First-principles data

## α-cristobalite SiO2(101) with 4.9 single silanols per nm², Ga atom (bonded to 3 I, and to O of the surface) of intact adsorbed GaI3, coverage 0.61 per nm²
r2SCAN+rVV10 results
d_min(Ga–I): 2.48 angstrom
Ga-I bond length (max): 2.55 angstrom
bond length between adsorbate Ga and surface O: 2.02 angstrom
perpendicular height above the outermost heavy atom of the adsorbate-free substrate: 1.9 angstrom